Task: estimate the LAK result for Ta2Al5Co (space group Cmmm) (remark: not the ground state; doubtful: it includes the strain energy of another functional's geometry).
Answer: E_mix (ref. TaAl₃ and TaCo₃, both I4/mmm) 41.49 meV/atom

Task: estimate the r²SCAN result for Li₂Be₂PAs (space group #187).
Answer: V/N 14.8 Å3/atom

Q: What does GGA-PBEsol give for Cu₂CdSiSSe₃ (space group #8)?
A: The formation enthalpy is -0.41 eV atom⁻¹.

Q: What does RS-DDH+SOC give for InGaF₆ (space group #148)?
A: The calculated energy band gap is 9.78 eV.

Q: What does HSE06 give for NbCr2C2 (space group R-3m)?
A: The density of states within about 0.2 eV of the Fermi energy is 0.679 states/eV per atom.

Q: What does r²SCAN give for Li2CdI4 (space group P-42m) (-1.2% biaxial strain in the (001) plane)?
A: The lattice strain perpendicular to the (001) planes is 1.507 %.

Q: What does rVV10 give for Li₂ReCl₆ (space group #148)?
A: The elastic stiffness constant C44 is 6.34 GPa, the largest on-site spin moment is 2.012 Bohr magnetons and the VRH Poisson's ratio is 0.269.

Q: What does PET-OMAD-S (machine-learned potential) give for Rb₂AuAgSe₂ (space group #12)?
A: The V/N is 35.3 Å3/atom.